Simulation summary

Q: What does DD-RSH-CAM give for copper at the aluminum position (Cu$_\text{Al}$) in YAG (Y$_{3}$Al$_{5}$O$_{12}$) in Ia$\bar{3}$d (substitutional site 16a, coordination number 6 with O ligands, mean bond length at the site 1.92 Å) (remark: this method missed its lab check)?
A: The lowest stable charge state is -2 e.